Calculated properties

Task: estimate the HSE06-D3(BJ)//r²SCAN+rVV10 result for the reaction Zr(NH2)2* + 2 F* → ZrF2(NH2)2(g) at the added Zr atom (originally bonded to 6 F) on β-ZrF4(100) with one added ZrF4 unit (1.54 nm² cell) (remark: not checked against measurements; a state may be metastable).
Answer: desorption energy of the volatile etch product 2.69 eV

Q: What does r2SCAN give for solute K atoms in MoP (P-6m2) (rich limits set by the pure elements or spontaneous vacancies, ignoring other compounds) (remark: this method missed its lab check; this route is in doubt)?
A: The activation energy for Mo-vacancy-mediated diffusion at equilibrium under Mo-rich conditions, referenced to the most stable site is 5.86 eV and the equilibrium Ea for Mo-vacancy-assisted diffusion from the ground-state site, P-rich is 4.44 eV.

Task: estimate the HSE06 ΔSCF on r²SCAN+rVV10 geometries result for a surface Hf atom (bonded to 6 O, and to N of the adsorbate; 1.9 Å below the adsorbate-free surface's top heavy atom) beside intact adsorbed pyridine on hydroxyl-terminated monoclinic HfO2 (-111) (terminal OH: 2.3 nm⁻², bridging OH: 2.3 nm⁻², H2O: 2.3 nm⁻²) (coverage 0.76 per nm²) (remark: its lab check passed, but had no case like this; less sure for a transition metal in a compound).
Answer: Hf 4f7/2 binding energy shift relative to the substrate peak 0.24 eV

Q: What does r²SCAN on HSE06 geometries give for Ge on Si's site next to vanadium (V, which isn't a vacancy) on Si's site in 4H-SiC (P63mc) (4H polytype, charge 0, spin 1/2, on the hexagonal site of Si and the quasi-cubic site of Si, about Cs symmetry, nucleus: Si with 4 C at 1.86 to 1.89 Å, 3.09 Å from the atom with the most spin, mean of 2 alike)?
A: The spin density integrated over the atom's Voronoi cell is 0.009 electrons.

Task: estimate the LAK on r²SCAN geometries result for an O atom (bonded to 2 Ga and 1 Zn at 1.86 to 2.01 Å) in gallium zinc oxide (amorphous, 5 Ga per 1 Zn) (defect-free, quenched sample 8) (remark: such values missed their lab check; a learned potential made the glass; the sign means little, as η is near 1).
Answer: C_Q (e²qQ/h) of ¹⁷O 4.08 MHz

Task: estimate the r²SCAN-D4/SMD//B3LYP-D4 result for Si–Cl bond scission by HF2⁻(aq) in the Si(SiH3)3–Cl cluster representing a halogen-etched Si surface (4 further explicit waters, etchant at 1 mol/L, associative path) (remark: this method missed its lab check; no saddle was found, so a constrained structure stands in for it).
Answer: free energy of the Si–F bond-forming transition state TS1 relative to the isolated reactants at 25 °C 25.8 kJ/mol and ΔG‡(TS2) with respect to the separated reactants for Si–Cl bond scission at 25 °C -7.7 kJ/mol

Q: What does r²SCAN+rVV10 give for a C atom (bonded to 3 C) of intact adsorbed Pt(MeCp)Me3 on Ge(100)-p(2×2) (clean, buckled dimers) (coverage 0.78 per nm²) (remark: partly dissociated, with a bond stretched by over 18%; at best metastable, as a reacted form is lower)?
A: The minimum C–C bond length is 1.36 Å, the length of the longest carbon–carbon bond is 1.49 Å and the vertical offset Δz from the highest non-H atom of the pre-adsorption surface is 2.2 Å.

Task: estimate the PBE0-D3(BJ) on r²SCAN+rVV10 geometries result for one CO molecule in TiSi2O6 glass (at one cell's lowest site, centred 2.92 Å from the nearest atom of the undisturbed glass, closest contact C to Ti 2.50 Å) (remark: not checked against measurements; a learned potential made the glass; bonds of the glass change).
Answer: incorporation energy E_inc (free-gas reference, negative means bound) -0.24 eV

Task: estimate the ωB97X-D3(BJ) result for the gas-phase ligand exchange Ni(acac)2 + SiH3N(CH3)2 → Ni(N(CH3)2)(acac) + SiH3OC(CH3)(CHC(CH3)(O)) (acac: acetylacetonate).
Answer: new Ni–N bond length in the first product 1.79 Å, MBO(Ni–N) for the new bond in the first product 1.06 and Hirshfeld partial charge on the Ni atom of the first product 0.32 e

Task: estimate the HSE06 on r²SCAN geometries result for an O atom (bonded to 2 In and 2 Zn; 3.10 Å from the defect) at an O vacancy (charge 0; the missing O was bonded to 1 In, 1 Ga and 1 Zn; nearest metals In at 1.3 Å, Ga at 1.7 Å, Zn at 3.2 Å, In at 3.4 Å and Zn at 3.5 Å) in amorphous In-Ga-Zn-O (In:Ga:Zn = 1:2:1) (remark: such values missed their lab check; a learned potential made the glass; includes a lasting rearrangement of the glass).
Answer: C_Q (e²qQ/h) of ¹⁷O 1.95 MHz

Q: What does PBEsol give for the band of the bend of NH bonded to two Mo and N (the lower in wavenumber of 2 such; one mode per cell) at the reacting site after the step N2H4 → NHNH2* + H* (N2H4 dissociates at a bond to H) on bare (110)-oriented Mo (1.1 nm² cell) (remark: such values missed their lab check in r2SCAN+rVV10; the product may have lower forms)?
A: The wave number (harmonic) is 677 cm-1.

Q: What does HSE06 on r²SCAN geometries give for an In atom (bonded to 6 O; 3.26 Å from the defect) at interstitial H (charge -1; as a hydroxyl; nearest metals Zn at 2.5 Å, In at 2.7 Å, In at 2.9 Å, In at 2.9 Å and In at 3.1 Å) in indium zinc oxide (amorphous, 5 In per 1 Zn) (remark: such values missed their lab check, which had only other elements; a learned potential made the glass; it may ionize in a larger cell; metals trap two of the electrons, and in HSE06 such forms are almost never as stable as charge +1; includes a lasting rearrangement of the glass)?
A: The QCC C_Q for In-115 is -225 MHz.

Q: What does binary-encounter-Bethe (BEB) theory on G0W0 levels//ωB97X-D3(BJ) give for gaseous Pt(PF3)2 (name: bis(trifluorophosphine)platinum) (remark: not checked against measurements)?
A: The electron-impact total ionization cross section (TICS) at 70 eV is 18.4 Å², the electron-impact total ionization cross section (TICS) at 100 eV is 18.9 Å², the electron-impact total ionization cross section (TICS) at 200 eV is 16.5 Å², the electron-impact total ionization cross section (TICS) at 500 eV is 10.5 Å² and the electron-impact total ionization cross section (TICS) at 1000 eV is 6.58 Å².

Task: estimate the HISS result for the P–P complex (P_Si–P_Si) in beta-Si3N4 (P6_3/m) (net spin 0 μB at charge 0 and 1 μB at charge -1) (remark: it has rearranged away from the named sites; one charge is never the lowest (negative U); such values missed their lab check).
Answer: energy released on relaxing charge state 0 from the equilibrium geometry of charge state -1 to its own 2.36 eV, HR factor, q = 0, starting at the q = -1 geometry 31, effective phonon energy at charge 0, 0/-1 configuration coordinate 72 meV, effective phonon energy at charge -1, 0/-1 configuration coordinate 37 meV and emission FWHM at 0 K for hole capture in charge state -1 0.67 eV

Task: estimate the DD-r²SCAN result for a S dopant on a P site (S_P) in ZB InP (in its lowest form at each charge).
Answer: one third of the trace of the isotropic elastic dipole tensor, Tr(P)/3, in the +1 charge state with the Fermi energy at the valence-band edge (positive if the defect expands the lattice) 1.1 eV

Q: What does HSE06 give for the vacancy–Sn complex (V_Ga–Sn_Ga) in β-Ga2O3 (charge 0, spin 1, on the Ga site with 4 O at a mean 1.84 Å and the Ga site with 4 O at a mean 1.84 Å, about C2h symmetry, nucleus: Sn with 6 O at 2.03 to 2.06 Å, part of the defect, 3.68 Å from the atom with the most spin) (remark: the isotropic part lacks core polarization)?
A: The smallest-magnitude ¹¹⁹Sn A-tensor principal component is 2.09 MHz, the intermediate-magnitude principal value of the ¹¹⁹Sn hyperfine tensor is 3.70 MHz and the largest-magnitude principal value of the ¹¹⁹Sn hyperfine tensor is 4.02 MHz.